DFT (r2SCAN) predicts that Li$_3$AgLu$_4$Te$_8$ (P$\bar{3}$m1) (remark: doubtful) has a CBM effective mass of 0.48 m0. DFT (PBEsol) gives an Er dopant on a W site (Er$_\text{W}$) in alpha-WO$_3$ (P4/nmm) (dopant: Er, 25%) a lattice constant a of 5.462 Å, a length of lattice vector c of 4.026 Å, a mean dopant–neighbour distance over the 6 closest atoms of 2.102 Å and a relative change in volume per atom of 8.138 %. DFT (r2SCAN) gives B$_3$AlNP$_3$ (Amm2) a ΔH$_f$ of -0.5 eV atom⁻¹. MS0 predicts that CaPtAl (P4/nmm) has a theoretical bandgap of 0.0 eV. DFT-LDA gives a Ti dopant on a Ba site (Ti$_\text{Ba}$) (8-fold site) in Ba$_3$SiO$_5$ (I4/mcm) (substitution level 1/12) (remark: doubtful: it includes the strain energy of another functional's geometry) a substitutional energy of 2.7 eV. DFT (PBEsol) gives YMg$_7$C$_8$N$_{16}$ (C2/m) (middle one of the dopant pairs) (remark: doubtful) a pair binding energy (negative = bound) of -1.655 eV. DFT (PBEsol) predicts that NbCo$_4$Ni (F$\bar{4}$3m) has a mean density of states in a window of roughly ±0.4 eV centred on E$_F$ of 1.460 states/eV per atom, a spin polarisation of the electronic states near the Fermi level of -54.45 % and a maximum spin magnetic moment on a single atom of 1.008 μB. DFT (r2SCAN) gives a Cl dopant on an As site (Cl$_\text{As}$) in zinc-blende GaAs (F$\bar{4}$3m) (substitution level 1/27) a lattice constant a of 5.701 Å, a mean dopant–neighbour distance over the 4 closest atoms of 2.707 Å and a relative change in volume per atom of 1.832 %. DFT (r2SCAN) predicts that a neutral Pd vacancy in MgScPdNi (F-43m) (32-atom cell) has a mean density of states in a window of roughly ±0.4 eV centred on E$_F$ of 0.592 states/eV per atom. DFT (PBEsol) gives neutral Bi on the In site (Bi$_\text{In}$) in MgIn$_2$Bi (P4/mmm) (cell size N$_{atoms}$ = 32) a mean density of states in a window of roughly ±0.4 eV centred on E$_F$ of 0.435 states/eV per atom. PET-MAD-S 1.6+D3(BJ) (machine-learned potential) predicts that RhClI$_2$ (C2/m) (remark: without LO-TO splitting) has a highest phonon wavenumber at q = 0 (without LO–TO splitting) of 268 1/cm. hybrid DFT (HSE06) predicts that a Sb dopant on a Te site (Sb$_\text{Te}$) (site 3 of 3) in HfSnS$_2$Te$_2$ (Cm) (substitution level 1/12) (remark: doubtful: it includes the strain energy of another functional's geometry) has a substitutional energy of 0.8 eV. hybrid DFT (HSE06) gives Fr$_4$Na$_3$AgS$_4$ (C2/m) (remark: doubtful: it includes the strain energy of another functional's geometry) a ΔH$_f$ of -0.9 eV atom⁻¹. In experiments on undoped CaCl2 (Pnnm), the band gap is 10.5 eV (single crystal, XPS and quantum yield). r2SCAN+D3(BJ)-ATM gives a Sc dopant on a Ca site (Sc$_\text{Ca}$) in α-PbO2-type CaCl$_2$ (substitution level 1/8) a theoretical largest spacing between adjacent energy levels near the Fermi level of 4.844 eV and a theoretical gap between the highest occupied and lowest unoccupied levels of 0.683 eV. DFT (PBEsol) gives a (010)-oriented surface of In$_5$N$_2$As$_2$Sb (Cm) (d$_{slab}$ = 4.0 Å) a surface energy σ of 0.4 J/m2. DFT (PBEsol) gives Ni$_3$B (I$\bar{4}$2m) a mean density of states in a window of roughly ±0.4 eV centred on E$_F$ of 0.834 states/eV per atom. DFT (PBEsol) gives a Sb dopant on a Rh site (Sb$_\text{Rh}$) in NbRh (P4/mmm) (substitution level 1/16) (remark: doubtful) a substitutional energy of 0.0 eV. DFT (PBEsol) gives Bi$_3$GaO$_6$ (P2$_1$/c) a lattice constant a of 5.512 Å, a cell parameter along the b axis of 6.165 Å, a length of lattice vector c of 9.727 Å, a ρ of 9.539 g/cc, an average nearest-neighbor distance of 2.093 Å and a β angle of the conventional unit cell of 123.4 deg. DFT (PBEsol) gives Li2B2SeS3 (C2) an ε$_∞$ (isotropic average) of 5.834 and a directionally averaged long-wavelength refractive index of 2.415. r2SCAN+rVV10 gives a neutral vacancy on the Se sublattice (V$_\text{Se}$) (site 2 of 2) in ordered Mg$_{0.2}$Cd$_{0.8}$Se$_{0.4}$Te$_{0.6}$ (Cm) (30 atoms per supercell, pure elements as reference) (remark: doubtful: it includes the strain energy of another functional's geometry) a ΔE$_f$ of 3.3 eV. N12 gives Cs$_2$KCuF$_6$ double perovskite a maximum spin magnetic moment on a single atom of 1.013 μB. DFT (r2SCAN) gives an Ag dopant on a Pd site (Ag$_\text{Pd}$) in HfPd (Cmcm) (substitution level 1/12) a substitutional energy of 1.7 eV. SOGGA gives a Ni dopant on a vanadium site (Ni$_\text{V}$) (7-fold site) in V$_5$S$_4$ (I4/m) (substitution level 1/15) a mean density of states in a window of roughly ±0.4 eV centred on E$_F$ of 0.578 states/eV per atom. r2SCAN+SOC predicts that neutral W on the Nb site (W$_\text{Nb}$) (site 3 of 3) in TaNb$_3$W$_2$C$_3$ (P3m1) (36 atoms per supercell, pure elements as reference) has a ΔE$_f$ of 0.9 eV. DFT (PBEsol) gives CrPt5 (P-62m) a net spin moment of 0.4 μB/atom. r2SCAN+D3(BJ)-ATM gives a freestanding sheet of Hf$_3$PtS$_4$Te$_4$ (P2/m) (1-layer-thick film) a work function Φ of 5.0 eV. DFT (r2SCAN) predicts that a (10$\bar{1}$0)-oriented surface of BaY$_2$S$_3$ (P$\bar{3}$m1) (d$_{slab}$ = 3.4 Å) has a surface energy σ of 1.2 J/m2. GAM predicts that a Si dopant on an O site (Si$_\text{O}$) in SrRu$_2$O$_6$ (P$\bar{3}$1m) (dopant: Si, 5.56%) (remark: doubtful: a missing or small moment may come from starting with too little spin, or none) has a total magnetization of the cell of 0.000 μB and a maximum spin magnetic moment on a single atom of 0.001 μB. TM gives a (100)-oriented surface of Ti$_5$Ge (Cmmm) (d$_{slab}$ = 5.8 Å) a mean density of states in a window of roughly ±0.2 eV centred on E$_F$ of 1.238 states/eV per atom. r2SCAN+rVV10 predicts that a Zr dopant on a Sc site (Zr$_\text{Sc}$) in Sc$_2$RuBi (P4/mmm) (substitution level 1/16) (remark: doubtful: it includes the strain energy of another functional's geometry) has a substitutional energy of 0.4 eV. rev-vdW-DF2 gives a (010)-oriented surface of PbO$_2$ (Pnnm) (d$_{slab}$ = 12.5 Å) (remark: doubtful: it includes the strain energy of another functional's geometry) a surface energy σ of 1.0 J/m2. MN15-L gives a neutral vacancy on the Au sublattice (V$_\text{Au}$) (14-fold site) in Mg$_2$Au$_4$CuSn (R$\bar{3}$m) (cell size N$_{atoms}$ = 32) a mean density of states in a window of roughly ±0.4 eV centred on E$_F$ of 0.280 states/eV per atom.